DFT results

With rev-vdW-DF2, we obtain for an ordered monolayer of the phosphonic acid C6H2F5O3P (R-PO(OH)2 → RPO3H* + ½ H2, R = pentafluorophenyl) on bare Cu(111) (2.6 molecules per nm², 1 per cell) (remark: this kind of calculation missed its lab check; such changes were mostly too negative) a WF shift vs. uncoated substrate of -0.13 eV.
With r2SCAN+rVV10//rev-vdW-DF2, we obtain for the CH₂CHC + O → CHCHC + OH reaction with all species adsorbed on Co(0001) (remark: the same calculation in rev-vdW-DF2 missed its lab check; its magnetic state may differ from rev-vdW-DF2's) an activation energy relative to the separately adsorbed reactants of 1.21 eV.
With rev-vdW-DF2 on r2SCAN+rVV10 geometries, we obtain for a single Re adatom on freestanding graphene with a four-atom hole (one C and its three neighbours) passivated by one H per rim atom (6 rim atoms) (remark: the same calculation in r2SCAN+rVV10 missed its lab check; a second code binds it more weakly; a lower state that displaces an atom of the sheet isn't counted) a binding strength at the deepest site, measured from the isolated atom (positive if bound) of 2.12 eV.
Calculations on gaseous WCp2⁺ (cation of: bis(cyclopentadienyl)tungsten) with ωB97M-V//ωB97X-D3(BJ) yield a ground state multiplicity M of 4.
Calculations on H interstitial in amorphous In-Ga-Zn-O (In:Ga:Zn = 2:3:1) (N = 174 atoms, sample 7, E_F − E_CBM = 0, with respect to ½H₂) with HSE06 (relaxed in HSE06) (remark: a learned potential made the glass; not checked against measurements) yield an E_f at the most stable site (q = +1) of -1.03 eV, a formation energy at the most stable site in charge state -1 (hydride only at charge -1) of 0.43 eV and a formation energy at the energetically preferred site for a hydroxyl beside a pair of trapped electrons, net charge -1 of 0.26 eV.
Calculations on the reaction HI* + Br* → HBr* + I* on Mo(110) precovered with 6.2 I per nm² (1.12 nm² of surface per periodic cell) with optB88-vdW//rev-vdW-DF2 (remark: not checked against measurements) yield a reaction energy at infinite separation of the adsorbed species of -0.04 eV.
Calculations on the gas-phase dissociative electron attachment e⁻ + InMe(NH2) → InMe + NH2⁻ with PBE0-D3(BJ)//ωB97X-D3(BJ) (remark: not checked against measurements) yield a 0 K thermochemical threshold energy of 1.08 eV.
With rev-vdW-DF2, we obtain for conversion of surface-bound cyclo[CCHCH(O)CHCHCH] to cyclo[CCH(O)CHCCHCH] by O adatoms, with OH* as co-product, on W(110) (remark: not checked against measurements) a reaction energy at infinite separation of the adsorbed species of 1.48 eV.